Calculated properties

- wurtzite gallium(III) nitride (P6_3mc, no. 186), complex formed by an interstitial fluorine atom and a gallium vacancy defect (F_i–v_Ga), charge -1, spin 1/2, about C1 symmetry, nucleus: Ga with 4 N at 1.92 to 1.96 Å, 1.92 Å from the atom with the most spin: DFT-HSE06 ⁶⁹Ga quadrupole coupling constant 12.2 MHz, asymmetry parameter η 0.61, net spin within the atom's Voronoi cell -0.005 electrons, PAW-sphere s spin population of the atom -0.006 electrons, p-projected spin magnetization within the atom's PAW sphere -0.012 electrons, d-orbital spin population in the atom's PAW sphere 0.008 electrons
- β-Ga2O3 (C2/m), interstitial O next to interstitial O, charge +1, spin 1/2, about C1 symmetry, nucleus: Ga with 6 O at 1.92 to 2.08 Å, 2.94 Å from the atom with the most spin: DFT-HSE06 (remark: this charge is never the stable one) ⁶⁹Ga quadrupole coupling constant -12.8 MHz, asymmetry parameter η 0.69, net spin within the atom's Voronoi cell -0.002 electrons, PAW-sphere s spin population of the atom -0.001 electrons, p-projected spin magnetization within the atom's PAW sphere -0.002 electrons